Computed values

Task: estimate the r2SCAN+D4 result for Li2Ag4Te3 in P3m1.
Answer: calculated band gap 0.45 eV

Q: What does Boltzmann equation in the hybrid HSE06 give for NiGeO3 in Pnma (temperature: 300) (remark: without scattering by spins)?
A: The average κL at 300 K (HSE06, BTE) is 19.26 W m-1 K-1, the HSE06 lattice thermal conductivity along the least conductive direction at 300 K is 8.75 W m-1 K-1 and the maximum-to-minimum directional phonon thermal conductivity ratio at 300 K from HSE06 is 3.6.

Task: estimate the DFT (r2SCAN) result for Pd7AuGe in Imm2.
Answer: density 12.35 g/cm^3, ΔE vs. competing phases 57 meV atom⁻¹, atomisation energy per atom 4.16 eV atom⁻¹ and density of states at the Fermi level 0.90 per eV per atom

Task: estimate the hybrid DFT (HSE06) result for PdPtSe2 in Pmmm.
Answer: calculated smallest direct band-gap energy Eg,dir 0.80 eV

Task: estimate the hybrid DFT (HSE06) result for BaSrO2 in R-3m.
Answer: V/N 19.1 A^3/atom

Task: estimate the DFT (r2SCAN) result for LiInPb2 in P4/mmm.
Answer: bulk modulus K 40 GPa

Q: What does r2SCAN+U give for Sr3WO6 in Cmce?
A: The E_f is -2.97 eV atom⁻¹.

Task: estimate the DFT (r2SCAN) result for BeSnP2 in Pna2_1.
Answer: bulk modulus K 79 GPa